{"compound": "a single Pd adatom on Nb(110)", "method": "DFT-PBEsol", "remark": "the same calculation in r2SCAN+rVV10 missed its lab check on barriers", "lowest-barrier direction's hop activation energy [eV]": 0.459}
{"compound": "single Bi adatom on clean GaAs(110)", "method": "HSE06//r²SCAN+rVV10", "remark": "the same calculation in r2SCAN+rVV10 missed its lab check on barriers", "lowest-barrier direction's hop activation energy [eV]": 0.358, "Ed (hopping, second easiest direction) [eV]": 1.170}
{"compound": "a single Os adatom on Ru(0001)", "method": "RPBE", "remark": "the same calculation in r2SCAN+rVV10 missed its lab check on barriers", "lowest-barrier direction's hop activation energy [eV]": 0.650}
{"compound": "a single Na adatom on monolayer 1T-SnS2", "method": "DFT-PBEsol", "remark": "the same calculation in r2SCAN+rVV10 missed its lab check on barriers", "lowest-barrier direction's hop activation energy [eV]": 0.108}
{"compound": "single Cr atom adsorbed on Ti(0001)", "method": "DFT-PBEsol", "remark": "the same calculation in r2SCAN+rVV10 missed its lab check on barriers; the program warned about an electronic state", "lowest-barrier direction's hop activation energy [eV]": 0.066}
{"compound": "isolated aluminum adatom on the (100) surface of copper subjected to 3% tensile biaxial strain", "method": "r²SCAN+rVV10", "remark": "not checked against measurements", "lowest-barrier direction's hop activation energy [eV]": 0.607, "Ea for exchange with a surface atom [eV]": 0.468}
{"compound": "lone V adatom on the bare (010) face of NiSi (space group No. 62 in the Pnma setting, b shortest)", "method": "r²SCAN+rVV10", "remark": "this method missed its lab check on barriers; the adatom is metastable, as it's lower once it enters or rearranges the surface; probably depends on the cell's size; functionals disagree on its spin; the thin slab distorts; the surface is metastable, as it has a lower form", "lowest-barrier direction's hop activation energy [eV]": 1.354, "Ed (hopping, second easiest direction) [eV]": 1.881}
{"compound": "a single Al adatom on Si(100)-(2×1), with one OH and one H on each dimer, and every OH on the same side of the row", "method": "r²SCAN+rVV10", "remark": "this method missed its lab check on barriers; the adatom is only metastable, as it can react with the surface; a lower route may have been missed; may depend on the cell and k-mesh", "lowest-barrier direction's hop activation energy [eV]": 0.622}
{"compound": "single Pd adatom on clean α-Al₂O₃(0001)", "method": "DFT-PBEsol", "remark": "the same calculation in r2SCAN+rVV10 missed its lab check on barriers", "lowest-barrier direction's hop activation energy [eV]": 0.290}
{"compound": "a single Os adatom on Ni(111)", "method": "r²SCAN+rVV10", "remark": "this method missed its lab check on barriers", "lowest-barrier direction's hop activation energy [eV]": 0.090}
{"compound": "single Cr adatom on clean InAs(110)", "method": "r²SCAN+rVV10", "remark": "this method missed its lab check on barriers; the adatom is metastable, as it's lower once it enters or rearranges the surface; it may sink or react before it hops; it lies within the top layers, so is no ordinary adatom", "lowest-barrier direction's hop activation energy [eV]": 0.380}
{"compound": "single Ru adatom on monolayer MoSe₂", "method": "r²SCAN+rVV10 in VASP", "remark": "this method missed its lab check on barriers", "lowest-barrier direction's hop activation energy [eV]": 0.961}
{"compound": "single F atom adsorbed on Pt(100)", "method": "RPBE", "remark": "the same calculation in r2SCAN+rVV10 missed its lab check on barriers", "lowest-barrier direction's hop activation energy [eV]": 0.096}
{"compound": "single H atom adsorbed on Mo(100)", "method": "DFT-PBEsol", "remark": "the same calculation in r2SCAN+rVV10 missed its lab check on barriers; the search for paths was incomplete; a saddle lies slightly off the traced path", "lowest-barrier direction's hop activation energy [eV]": 0.192, "Ed (hopping, second easiest direction) [eV]": 0.204}
{"compound": "single Mn adatom on monolayer h-BN under 1.5% of biaxial tension", "method": "DFT-PBEsol", "remark": "the same calculation in r2SCAN+rVV10 missed its lab check on barriers; a barrier under about 0.01 eV isn't resolved; a closer site of lower spin may have been missed", "lowest-barrier direction's hop activation energy [eV]": 0.005}
{"compound": "single Co adatom on clean TaC(100)", "method": "r²SCAN+rVV10", "remark": "this method missed its lab check on barriers; functionals disagree on its spin", "lowest-barrier direction's hop activation energy [eV]": 0.188}